Simulation summary

K4RuO5 (space group C2, no. 5) by DFT (r2SCAN) → distance between the nearest ruthenium and oxygen atoms 1.79 angstrom, distance between the nearest potassium and oxygen atoms 2.55 angstrom
Ni5GeP (space group P4/mmm, no. 123) by DFT (r2SCAN) → bare intraband plasma frequency ħω_p 3.72 eV, unscreened plasma energy (minimum over polarisation directions) 3.63 eV, lowest-energy plasmon 20.57 eV, Q_LSP (−ε′/ε″) at 633 nm 0.33, solar absorptance of an opaque sample 39 %, fraction of daylight transmitted by a 10-nm-thick film 25 %